Simulation summary

Q: What does LDA give for CaMgZn2Al (I-4m2) (remark: doubtful: it includes the strain energy of another functional's geometry)?
A: The formation energy is -0.2 eV per atom.

Task: estimate the HSE06 result for CuPtSr2As2 (P-6m2).
Answer: formation energy -1.0 eV per atom

Task: estimate the r²SCAN result for B2 CoAl (Pm-3m) (+4.5% shear strain between [001] and [110]).
Answer: lowest optical phonon at the zone centre (negative if imaginary) 316.5 cm⁻¹

Task: estimate the PBEsol result for TaVCN (P63mc) (remark: without LO-TO splitting).
Answer: highest zone-center phonon 729 cm⁻¹

Q: What does PET-OMAD-S (machine-learned potential) give for CdCu2Zr (Fm-3m)?
A: The volume is 16 Å³ per atom.

Q: What does HSEsol give for Pd5GeP (P4/mmm)?
A: The computed band gap is 0.0 eV.

Task: estimate the HSE06 result for NiRuSrO6 (P312) (remark: doubtful: the run may have ended in a false, metastable or unconverged electronic or spin state).
Answer: computed band gap 0.0 eV

Task: estimate the PBEsol+DMFT result for Sc3RuPt2 (P4/mmm).
Answer: largest lasting moment of a d shell in the paramagnet 0.034 μB, largest instantaneous moment of a d shell 1.433 μB and mass enhancement of the quasiparticles 1.015

Task: estimate the PBEsol result for PdSb2 (Pnnm).
Answer: elastic Debye temperature 236.1 K

Q: What does WC give for AuLaOS (Cmme) (remark: without LO-TO splitting)?
A: The highest zone-center phonon is 454 cm⁻¹.

Task: estimate the LDA result for TaGe (P3m1).
Answer: computed band gap 0.0 eV

Task: estimate the PET-OMat-S (machine-learned potential) result for ordered Sc3Au2Al0.5In0.5 (I4/mmm).
Answer: bulk modulus 88 GPa

Q: What does r²SCAN give for Sc2ZrGaO (P4/mmm)?
A: The density of states within about 0.2 eV of the Fermi level is 0.678 states/eV per atom, the Drude plasma energy (mean over directions) is 3.736 eV, the Drude plasma energy (in the basal plane) is 3.720 eV, the Drude plasma energy (along c) is 3.767 eV, the resistivity times mean free path, ρλ (mean over directions) is 13.45 10⁻¹⁶ Ω m² and the resistivity times mean free path, ρλ (in the basal plane) is 12.56 10⁻¹⁶ Ω m².

Task: estimate the r²SCAN result for MgSc2HfO6 (R-3).
Answer: volume 12 Å³ per atom

Q: What does HSE06 give for BaGeSi (P-6m2) (remark: doubtful: it includes the strain energy of another functional's geometry)?
A: The formation energy is -0.4 eV per atom.

Q: What does DSH give for AlPS3Se (P1)?
A: The computed smallest direct gap is 3.883 eV.

Task: estimate the PBEsol result for SnZn2Se2S2 (C2).
Answer: volume 23 Å³ per atom

Q: What does HSE06+D3 give for CaMgBiCl (R-3m)?
A: The computed band gap is 1.9 eV.

Task: estimate the HSE06 result for ordered Sn0.5Ge0.5Pb2 (P3m1).
Answer: computed band gap 0.0 eV

Q: What does SCAN+rVV10 give for LuScZnIn (I4/mmm)?
A: The density of states within about 0.4 eV of the Fermi level is 0.596 states/eV per atom.

Task: estimate the HSE06 result for CaBaSbF (P4/nmm) (cell parameters taken from BaCaAsF).
Answer: mean distance to the nearest neighbour 2.850 Å and mean distance from the Sb site to its 4 nearest neighbours 3.053 Å

Q: What does HSE06 give for Hf2GaC (R3m)?
A: The computed band gap is 0.0 eV.

Task: estimate the r2SCAN+D3(BJ)-ATM result for K2OsO2Br2Cl2 (Fmmm) (remark: doubtful).
Answer: electron effective mass 5.66 electron masses

Q: What does DD-PBE0 give for ZrHfLa2O7 (Cm) (at a pressure of 10 GPa)?
A: The computed smallest direct gap is 5.047 eV.